Relaxed structures from a DFT study of randomly placed Zr atoms on Rh sites in Rh (Fm-3m); 2.9 per 100 lattice sites

They can include metastable forms, forms that only their symmetry keeps from distorting, and reference structures, such as a clean host or a free molecule. Many lattices were held, and may come from another functional. Learned potentials proposed many of the starting structures, and made any amorphous part.

A periodic cell (202 Rh and 6 Zr atoms), relaxed in PBEsol with the lattice free:
208
Lattice="3.79 -9.4803 9.4779 3.7901 -7.5855 -11.3749 13.2616 5.687 0.0001" pbc="T T T"
Rh 5.677 -7.545 -9.463
Rh 11.406 -5.666 -9.476
Rh 9.489 -3.77 -9.464
Rh 13.242 -3.752 -9.474
Rh 17.069 -3.772 -9.451
Rh 15.16 -1.904 -9.473
Rh 7.566 -5.653 -9.409
Rh 3.771 -7.584 -7.559
Rh 7.586 -7.566 -7.561
Rh 5.706 -5.678 -7.591
Rh 9.49 -5.682 -7.572
Rh 13.241 -5.692 -7.552
Rh 17.072 -5.71 -7.55
Rh 7.589 -3.758 -7.557
Rh 11.373 -3.784 -7.578
Rh 15.159 -3.795 -7.574
Rh 13.262 -1.891 -7.579
Rh 15.15 0 -7.571
Rh 5.652 -9.485 -7.543
Rh 9.502 -9.488 -7.545
Rh 11.391 -7.589 -7.547
Rh 5.702 -11.39 -5.655
Rh 9.472 -11.381 -5.681
Rh 7.583 -9.481 -5.693
Rh 11.396 -9.482 -5.658
Rh 5.686 -7.596 -5.687
Rh 9.476 -7.589 -5.679
Rh 13.265 -7.587 -5.675
Rh 17.049 -7.588 -5.683
Rh 3.815 -5.712 -5.736
Rh 7.581 -5.671 -5.665
Rh 11.347 -5.696 -5.66
Rh 15.155 -5.692 -5.688
Rh 5.688 -3.792 -5.698
Rh 9.483 -3.796 -5.689
Rh 13.259 -3.799 -5.689
Rh 17.03 -3.802 -5.652
Rh 7.611 -1.912 -5.74
Rh 11.366 -1.899 -5.69
Rh 15.152 -1.898 -5.683
Rh 13.229 0.004 -5.712
Rh 7.609 -0.016 -3.862
Rh 9.474 -13.26 -3.793
Rh 7.578 -11.374 -3.795
Rh 11.349 -11.352 -3.785
Rh 15.163 -11.377 -3.791
Rh 5.707 -9.509 -3.789
Rh 9.479 -9.485 -3.792
Rh 13.264 -9.483 -3.785
Rh 17.051 -9.476 -3.787
Rh 3.819 -7.608 -3.781
Rh 7.583 -7.598 -3.797
Rh 11.371 -7.59 -3.781
Rh 15.155 -7.588 -3.793
Rh 18.937 -7.589 -3.783
Rh 5.686 -5.7 -3.8
Rh 9.478 -5.699 -3.79
Rh 13.263 -5.694 -3.792
Rh 17.048 -5.697 -3.785
Rh 3.829 -3.808 -3.847
Rh 7.585 -3.801 -3.8
Rh 11.346 -3.826 -3.792
Rh 15.155 -3.789 -3.791
Rh 5.741 -1.884 -3.837
Rh 9.476 -1.907 -3.8
Rh 13.235 -1.935 -3.798
Rh 11.374 -0.011 -3.794
Zr 15.143 -0.007 -3.8
Rh 13.218 1.918 -3.802
Zr 3.793 -1.991 -1.965
Rh 7.588 -17.048 -1.893
Rh 9.42 -15.112 -1.895
Rh 11.369 -13.267 -1.893
Rh 7.55 -13.226 -1.89
Rh 15.187 -13.199 -1.879
Rh 5.679 -11.376 -1.891
Rh 9.473 -11.376 -1.894
Rh 13.26 -11.37 -1.895
Rh 17.064 -11.357 -1.895
Rh 7.585 -9.485 -1.895
Rh 11.367 -9.476 -1.888
Rh 15.155 -9.474 -1.9
Rh 18.946 -9.472 -1.887
Rh 5.697 -7.598 -1.895
Rh 9.476 -7.594 -1.896
Rh 13.262 -7.583 -1.896
Rh 17.047 -7.586 -1.891
Rh 3.818 -5.714 -1.9
Rh 7.607 -5.731 -1.901
Rh 11.369 -5.698 -1.896
Rh 15.156 -5.691 -1.898
Rh 1.861 -3.804 -1.881
Rh 5.731 -3.833 -1.897
Rh 9.466 -3.805 -1.896
Rh 13.265 -3.811 -1.898
Rh 17.055 -3.801 -1.896
Rh 11.379 -1.96 -1.914
Rh 7.59 -1.887 -1.923
Rh 15.146 -1.926 -1.873
Rh 5.692 -0.022 -1.928
Rh 9.496 -0.037 -1.903
Rh 13.203 -0.041 -1.877
Rh 11.349 1.895 -1.889
Rh 13.245 3.799 -1.921
Rh 7.554 -15.136 0.011
Rh 9.465 -13.253 0.007
Rh 7.578 -11.366 0.005
Rh 11.369 -11.375 0.002
Rh 15.141 -11.318 0.021
Rh 5.684 -9.48 -0.008
Rh 9.479 -9.486 0
Rh 13.255 -9.473 -0.003
Rh 17.058 -9.475 0.004
Rh 3.794 -7.588 -0.003
Rh 7.591 -7.602 -0.003
Rh 11.371 -7.585 -0.004
Rh 15.152 -7.581 -0.01
Rh 18.939 -7.576 0.011
Rh 5.715 -5.707 0.019
Rh 9.485 -5.696 -0.005
Rh 13.263 -5.693 -0.001
Rh 17.051 -5.692 -0.008
Rh 3.787 -3.86 -0.002
Rh 7.6 -3.828 0
Rh 11.364 -3.804 -0.002
Rh 15.158 -3.823 0.014
Rh 1.845 -1.874 0.013
Rh 5.738 -1.914 0.004
Rh 9.455 -1.916 0
Rh 13.255 -1.924 0.001
Rh 7.566 -0.023 0.028
Rh 11.332 -0.047 0.006
Rh 15.142 -0.023 -0.014
Zr 3.797 0.199 0.001
Rh 9.47 1.903 0.001
Rh 13.246 1.864 -0.023
Rh 11.381 3.828 -0.025
Rh 5.723 1.97 0.053
Rh 7.577 -13.265 1.897
Rh 9.469 -11.372 1.898
Rh 13.269 -11.369 1.894
Rh 5.68 -11.344 1.872
Rh 7.583 -9.477 1.892
Rh 11.37 -9.47 1.891
Rh 15.131 -9.469 1.87
Rh 5.686 -7.591 1.891
Rh 9.483 -7.583 1.892
Rh 13.258 -7.577 1.89
Rh 17.045 -7.582 1.886
Rh 3.78 -5.712 1.913
Rh 7.607 -5.723 1.887
Rh 11.372 -5.689 1.892
Rh 15.155 -5.688 1.885
Rh 1.841 -3.83 1.889
Rh 5.716 -3.836 1.899
Rh 9.478 -3.797 1.894
Rh 13.26 -3.798 1.896
Rh 17.048 -3.789 1.886
Rh 7.563 -1.95 1.941
Rh 11.359 -1.9 1.898
Rh 15.172 -1.93 1.888
Rh 13.254 -0.063 1.895
Rh 5.725 0.009 1.925
Rh 9.442 -0.037 1.905
Zr 11.363 1.895 1.908
Zr 3.787 -1.991 1.963
Rh 7.562 -7.567 3.748
Rh 5.678 -13.249 3.754
Rh 7.58 -11.365 3.79
Rh 5.68 -9.483 3.782
Rh 9.48 -9.473 3.776
Rh 13.28 -9.472 3.78
Rh 3.791 -7.581 3.787
Rh 11.375 -7.577 3.793
Rh 15.169 -7.578 3.753
Rh 5.68 -5.694 3.794
Rh 9.482 -5.681 3.78
Rh 13.263 -5.685 3.785
Rh 17.025 -5.687 3.754
Rh 3.779 -3.835 3.829
Rh 7.585 -3.805 3.8
Rh 11.369 -3.769 3.769
Rh 15.148 -3.791 3.787
Rh 9.468 -1.905 3.803
Rh 13.258 -1.901 3.793
Rh 11.362 -0.03 3.825
Rh 15.151 -0.017 3.801
Rh 5.647 -11.39 5.65
Rh 9.458 -7.572 5.643
Rh 17.034 -3.781 5.649
Rh 7.575 -9.459 5.66
Rh 5.688 -7.578 5.678
Rh 13.296 -7.579 5.659
Rh 3.792 -5.719 5.717
Rh 7.579 -5.653 5.653
Rh 11.374 -5.661 5.66
Rh 15.14 -5.651 5.685
Rh 9.478 -3.792 5.688
Rh 13.264 -3.787 5.683
Rh 11.368 -1.923 5.711
Rh 15.148 -1.889 5.681
Rh 7.598 -7.554 7.535
Rh 5.65 -9.461 7.562
Rh 3.77 -7.552 7.586
Zr 11.373 -7.577 7.57
Rh 9.454 -5.649 7.576
Rh 13.287 -5.649 7.578
Rh 15.185 -3.734 7.563

A periodic cell (202 Rh and 6 Zr atoms), relaxed in PBEsol with the lattice free:
208
Lattice="3.7893 -7.5799 -11.3745 -11.3728 3.7952 -7.5882 7.5787 11.3749 -3.7947" pbc="T T T"
Rh -3.787 1.903 -20.853
Rh -1.924 3.823 -20.855
Rh -0.01 5.7 -20.85
Rh -5.717 -1.864 -18.96
Rh -3.793 0.008 -18.955
Rh -3.799 3.794 -18.963
Rh -0.01 3.797 -18.962
Rh -1.902 5.689 -18.968
Rh -0.016 7.592 -18.964
Rh -1.922 1.907 -18.938
Rh 1.862 5.711 -18.915
Rh -5.702 -3.784 -17.062
Rh -7.593 -1.894 -17.068
Rh -3.805 -1.889 -17.054
Rh -5.694 0.006 -17.066
Rh -3.794 1.899 -17.069
Rh -0.01 1.9 -17.07
Rh 3.798 1.9 -17.055
Rh -1.9 3.796 -17.073
Rh 1.892 3.79 -17.062
Rh 5.679 3.795 -17.059
Rh -3.805 5.689 -17.082
Rh -0.015 5.688 -17.074
Rh 3.794 5.696 -17.066
Rh -1.933 7.589 -17.099
Rh 1.883 7.581 -17.067
Rh -0.026 9.484 -17.087
Rh -1.928 0.002 -17.027
Rh 1.872 9.462 -15.265
Rh -3.796 -3.803 -15.179
Rh -5.699 -1.894 -15.176
Rh 1.9 -1.887 -15.162
Rh -7.613 0.006 -15.209
Rh -3.8 0.006 -15.166
Rh 0.029 0.01 -15.193
Rh 3.792 0.002 -15.164
Rh -5.693 1.903 -15.193
Rh -1.898 1.901 -15.177
Rh 1.897 1.904 -15.171
Rh 5.688 1.901 -15.164
Rh -3.807 3.819 -15.212
Rh -0.004 3.788 -15.177
Rh 3.794 3.792 -15.17
Rh 7.582 3.793 -15.165
Rh 11.365 3.796 -15.167
Rh -1.906 5.667 -15.209
Rh 1.893 5.667 -15.2
Rh 5.69 5.685 -15.171
Rh -3.799 7.584 -15.185
Rh -0.054 7.56 -15.207
Rh 3.809 7.601 -15.195
Rh -1.909 9.485 -15.174
Rh -0.003 -3.778 -15.148
Rh -1.897 -1.866 -15.141
Rh -1.872 -3.789 -13.298
Rh 1.901 -3.779 -13.264
Rh -3.792 -1.912 -13.305
Rh 0.012 -1.89 -13.272
Rh -5.714 0.032 -13.335
Rh -1.869 0.005 -13.298
Rh 1.895 0.006 -13.274
Rh 5.689 0.005 -13.271
Rh -7.568 1.886 -13.293
Rh -3.799 1.926 -13.307
Rh 0.009 1.907 -13.28
Rh 3.793 1.899 -13.277
Rh 7.576 1.897 -13.263
Rh -5.698 3.8 -13.289
Rh -1.922 3.761 -13.315
Rh 1.901 3.805 -13.283
Rh 5.713 3.769 -13.275
Rh 9.47 3.797 -13.268
Rh -3.799 5.683 -13.29
Rh -0.025 5.658 -13.286
Rh 3.822 5.669 -13.285
Rh 7.575 5.686 -13.277
Rh -5.712 7.582 -13.301
Rh -1.895 7.554 -13.295
Zr 1.891 7.583 -13.275
Rh 5.673 7.576 -13.278
Rh -3.838 9.479 -13.317
Rh -0.011 9.512 -13.341
Rh -1.926 11.438 -13.328
Rh -0.022 -5.688 -13.244
Rh 3.796 -1.865 -13.248
Zr -1.916 9.57 -11.471
Rh 1.892 -5.685 -11.378
Rh 0.023 -3.812 -11.376
Rh 3.791 -3.786 -11.375
Rh -1.868 -1.916 -11.381
Rh 1.896 -1.893 -11.381
Rh 5.689 -1.893 -11.372
Rh -7.58 0.011 -11.406
Zr -3.785 0.006 -11.391
Rh -0.003 0.009 -11.381
Rh 3.793 -0.001 -11.386
Rh -9.494 1.933 -11.432
Rh -5.716 1.918 -11.375
Rh -1.849 1.928 -11.406
Rh 1.9 1.899 -11.38
Rh 5.681 1.897 -11.383
Rh -7.61 3.824 -11.389
Rh -3.802 3.786 -11.393
Rh 0.032 3.811 -11.378
Rh 3.802 3.789 -11.388
Rh 7.578 3.792 -11.376
Rh 1.922 5.634 -11.36
Rh -5.717 5.691 -11.412
Rh -1.908 5.664 -11.412
Rh 5.692 5.681 -11.38
Rh 9.46 5.695 -11.387
Rh -3.818 7.576 -11.396
Rh -0.007 7.566 -11.359
Rh 7.573 7.587 -11.386
Rh -5.675 9.483 -11.372
Rh 1.872 9.522 -11.359
Rh -3.834 11.418 -11.379
Rh -0.016 11.394 -11.353
Rh -1.896 13.267 -11.371
Rh 3.812 7.561 -11.335
Rh 1.897 -3.792 -9.486
Rh 0.004 -1.921 -9.511
Rh 3.785 -1.887 -9.488
Rh -5.721 -0.044 -9.495
Rh -1.846 0.02 -9.464
Rh 1.894 0 -9.491
Rh 5.678 0.001 -9.488
Rh -7.617 1.913 -9.521
Rh -3.773 1.945 -9.512
Rh 0.001 1.905 -9.469
Rh 3.817 1.887 -9.514
Rh 1.934 3.742 -9.459
Rh -9.484 3.8 -9.477
Rh -5.722 3.794 -9.502
Rh -1.89 3.819 -9.484
Rh 5.685 3.789 -9.492
Rh -7.565 5.699 -9.453
Rh -3.834 5.656 -9.483
Rh 0.048 5.676 -9.495
Rh 3.794 5.682 -9.479
Rh 7.577 5.69 -9.484
Rh -5.678 7.583 -9.483
Rh 1.89 7.591 -9.492
Rh 5.709 7.59 -9.462
Rh -3.824 9.494 -9.47
Rh 3.762 9.457 -9.476
Rh -3.747 -1.9 -9.45
Zr -1.907 7.492 -9.392
Rh 0.015 9.489 -9.448
Rh -1.907 11.389 -9.446
Rh 1.916 11.389 -9.423
Rh -0.031 13.284 -9.44
Rh -1.863 -1.92 -7.583
Rh 1.895 -1.896 -7.599
Rh -3.764 -0.022 -7.602
Rh 0.023 -0.021 -7.585
Rh 3.795 -0.001 -7.595
Zr -5.683 1.9 -7.577
Rh -1.928 1.911 -7.598
Rh 1.927 1.894 -7.609
Rh 5.678 1.896 -7.594
Rh -7.617 3.815 -7.576
Rh -3.773 3.836 -7.554
Rh 0.009 3.81 -7.6
Rh 3.798 3.793 -7.587
Rh -5.7 5.677 -7.58
Rh 1.907 5.684 -7.582
Rh 5.659 5.685 -7.618
Rh -3.833 7.584 -7.554
Rh 3.792 7.58 -7.585
Rh 7.566 7.596 -7.598
Rh -1.898 9.508 -7.566
Rh 5.681 9.484 -7.582
Rh -0.004 11.379 -7.571
Rh 3.799 11.373 -7.569
Rh -1.864 5.678 -7.532
Rh 0.036 7.574 -7.542
Rh 1.912 9.453 -7.534
Rh 1.894 -3.789 -5.693
Rh 0.004 -1.881 -5.69
Rh -1.917 -0.027 -5.687
Rh 1.914 -0.015 -5.704
Rh -3.749 1.897 -5.655
Zr 0.003 1.901 -5.684
Rh 3.775 1.901 -5.698
Rh -5.686 3.822 -5.659
Rh 1.923 3.821 -5.685
Rh -3.818 5.713 -5.678
Rh 0.017 5.672 -5.667
Rh 3.822 5.711 -5.683
Rh -1.892 7.587 -5.69
Rh 1.928 7.577 -5.651
Rh 5.68 7.586 -5.688
Rh 3.796 9.483 -5.685
Rh 7.57 9.473 -5.671
Rh 5.686 11.376 -5.684
Rh -1.917 3.792 -5.633
Rh -0.005 -0.012 -3.765
Rh -5.678 1.894 -3.796
Rh 1.922 1.902 -3.765
Rh 0.016 3.818 -3.755
Rh 3.797 3.799 -3.786
Rh 1.907 5.692 -3.783
Rh 3.797 7.587 -3.785
Rh 5.656 9.51 -3.786
Rh -1.891 1.898 -3.732
Rh 0.001 1.902 -1.899
Rh 1.901 3.8 -1.885

A periodic cell (202 Rh and 6 Zr atoms), relaxed in PBEsol with the lattice free:
208
Lattice="-0.0016 7.5812 11.3782 -0.0018 -11.3724 7.5858 15.1712 0.0007 -0.0026" pbc="T T T"
Rh 11.359 0 -0.001
Rh 0.011 -1.896 1.825
Zr 3.886 -1.896 1.814
Rh 7.582 -1.894 1.9
Rh 11.347 -1.897 1.876
Rh 1.887 0.038 1.881
Rh 5.735 0.031 1.896
Rh 9.474 -0.002 1.896
Rh 13.264 0.026 1.868
Rh 5.741 -5.682 3.791
Rh 13.21 -5.66 3.822
Rh 15.163 -3.877 3.796
Rh 3.816 -3.822 3.812
Rh 7.59 -3.793 3.797
Rh 11.345 -3.809 3.793
Rh 5.708 -1.893 3.823
Rh 9.487 -1.89 3.796
Zr 13.294 -1.899 3.786
Rh 3.803 0.027 3.805
Rh 7.595 0.006 3.796
Rh 11.353 0.024 3.796
Rh 15.156 0.091 3.794
Rh 1.925 1.917 3.796
Rh 5.742 1.893 3.795
Rh 9.461 1.92 3.792
Rh 13.21 1.893 3.795
Zr 1.782 -1.893 3.89
Rh 1.915 -7.556 5.74
Rh 5.706 -7.58 5.687
Rh 9.452 -7.588 5.713
Rh 13.261 -7.582 5.682
Rh 3.807 -5.7 5.725
Rh 7.586 -5.68 5.699
Rh 11.359 -5.686 5.703
Rh 15.165 -5.684 5.709
Rh 1.902 -3.84 5.732
Rh 5.699 -3.785 5.695
Rh 9.479 -3.791 5.689
Rh 3.824 -1.894 5.699
Rh 7.612 -1.893 5.708
Rh 11.348 -1.891 5.711
Rh 1.899 0.046 5.727
Rh 5.697 0 5.695
Rh 9.48 0.006 5.692
Rh 13.259 0.029 5.724
Rh 3.804 1.915 5.716
Rh 7.589 1.892 5.695
Rh 11.364 1.9 5.7
Rh 15.163 1.907 5.702
Rh 1.895 3.77 5.718
Rh 13.26 3.79 5.689
Rh 13.257 -3.787 5.751
Rh 15.147 -1.891 5.781
Rh 1.894 -9.487 7.53
Rh 5.72 -9.471 7.607
Rh 9.48 -9.479 7.583
Rh 13.241 -9.452 7.579
Rh 3.808 -7.587 7.589
Rh 7.591 -7.577 7.584
Rh 11.355 -7.582 7.581
Rh 15.163 -7.583 7.58
Rh 5.718 -5.686 7.566
Rh 9.476 -5.683 7.592
Rh 13.24 -5.714 7.584
Rh 3.808 -3.794 7.592
Rh 7.591 -3.796 7.59
Rh 11.353 -3.794 7.593
Rh 15.164 -3.793 7.602
Rh 1.93 -1.872 7.578
Rh 5.715 -1.899 7.604
Rh 9.455 -1.897 7.609
Rh 13.23 -1.895 7.618
Rh 3.812 0.005 7.586
Rh 7.588 0.007 7.584
Rh 11.364 0.007 7.591
Rh 15.156 0.01 7.6
Rh 1.89 1.903 7.631
Rh 5.699 1.898 7.575
Rh 9.479 1.902 7.579
Rh 13.269 1.924 7.605
Rh 3.805 3.797 7.59
Rh 7.594 3.787 7.577
Rh 11.362 3.793 7.58
Rh 15.165 3.803 7.585
Rh 1.894 -5.686 7.657
Rh 7.627 5.687 9.448
Rh 3.803 -9.489 9.474
Rh 11.361 -9.475 9.469
Rh 15.14 -9.458 9.469
Rh 7.616 -9.448 9.473
Rh 1.899 -7.616 9.459
Rh 5.698 -7.583 9.48
Rh 9.477 -7.575 9.482
Rh 13.261 -7.584 9.482
Rh 3.831 -5.69 9.47
Rh 7.58 -5.687 9.487
Rh 11.367 -5.696 9.488
Rh 15.141 -5.699 9.467
Rh 1.899 -3.767 9.464
Rh 5.698 -3.797 9.482
Rh 9.475 -3.799 9.491
Rh 13.259 -3.822 9.456
Rh 3.804 -1.897 9.478
Rh 7.587 -1.899 9.475
Rh 11.355 -1.899 9.474
Rh 15.166 -1.897 9.472
Rh 1.921 -0.004 9.462
Rh 5.702 0.005 9.476
Rh 9.454 0.007 9.458
Rh 13.263 0.006 9.483
Rh 3.815 1.872 9.452
Rh 7.586 1.9 9.478
Rh 11.363 1.898 9.474
Rh 15.164 1.904 9.477
Rh 1.894 3.789 9.474
Rh 5.704 3.782 9.473
Rh 9.482 3.781 9.476
Rh 13.26 3.806 9.463
Rh 3.796 5.683 9.483
Rh 11.361 5.687 9.488
Rh 15.143 5.689 9.459
Rh 5.739 -1.873 11.349
Rh 13.221 -1.899 11.331
Rh 0.017 -0.011 11.339
Rh 11.342 -0.001 11.348
Rh 1.898 1.898 11.327
Rh 13.265 1.895 11.326
Rh 3.812 3.751 11.333
Rh 5.734 5.688 11.329
Rh 9.452 5.688 11.345
Rh 3.82 -7.618 11.381
Rh 7.585 -7.58 11.385
Rh 11.371 -7.582 11.382
Rh 15.139 -7.616 11.381
Zr 1.899 -5.701 11.375
Rh 5.681 -5.694 11.382
Rh 9.476 -5.694 11.374
Rh 13.277 -5.684 11.38
Rh 3.833 -3.766 11.373
Rh 7.582 -3.792 11.377
Rh 11.367 -3.8 11.375
Rh 15.136 -3.777 11.365
Rh 1.9 -1.909 11.378
Rh 9.476 -1.905 11.369
Rh 3.8 -0.002 11.371
Rh 7.596 -0.002 11.371
Rh 5.697 1.886 11.373
Rh 9.478 1.895 11.37
Rh 7.589 3.786 11.366
Rh 11.363 3.79 11.374
Rh 15.165 3.79 11.368
Rh 1.902 5.668 11.354
Rh 13.243 5.683 11.363
Rh 3.828 -1.889 13.245
Rh 15.16 -1.927 13.228
Rh 1.885 0.03 13.243
Rh 13.266 3.752 13.241
Rh 5.7 -7.577 13.278
Rh 9.479 -7.578 13.272
Rh 3.828 -5.693 13.298
Rh 7.586 -5.684 13.266
Rh 11.368 -5.68 13.272
Rh 15.135 -5.69 13.294
Rh 1.916 -3.811 13.271
Rh 5.701 -3.79 13.272
Rh 9.455 -3.813 13.269
Rh 13.26 -3.785 13.27
Rh 7.588 -1.896 13.276
Rh 11.343 -1.919 13.275
Rh 5.698 0.004 13.265
Rh 9.489 -0.007 13.269
Zr 13.266 0.006 13.272
Rh 0.002 1.893 13.258
Rh 3.798 1.906 13.269
Rh 7.62 1.867 13.26
Rh 11.338 1.916 13.262
Rh 1.912 3.789 13.263
Rh 5.727 3.755 13.267
Rh 9.447 3.816 13.271
Rh 1.895 -5.676 15.167
Rh 5.739 -5.706 15.198
Rh 9.485 -5.683 15.166
Rh 13.218 -5.702 15.19
Rh 3.829 -3.815 15.174
Rh 7.585 -3.788 15.164
Rh 11.369 -3.788 15.167
Rh 15.133 -3.814 15.168
Zr 1.894 -1.889 15.162
Rh 5.684 -1.889 15.159
Rh 9.474 -1.895 15.168
Rh 13.279 -1.922 15.186
Rh 3.821 0.037 15.165
Rh 7.588 -0.001 15.169
Rh 11.344 -0.001 15.197
Rh 15.166 0.045 15.21
Rh 1.928 1.876 15.172
Rh 9.453 1.873 15.181
Rh 1.893 -3.807 17.076
Rh 5.703 -3.785 17.057
Rh 9.48 -3.779 17.057
Rh 13.256 -3.805 17.093
Rh 3.828 -1.869 17.05
Rh 7.579 -1.9 17.062
Rh 11.366 -1.897 17.062
Rh 15.139 -1.898 17.084
Rh 3.806 -3.755 18.927
Rh 7.594 -3.787 18.956
Rh 15.161 -3.792 18.957
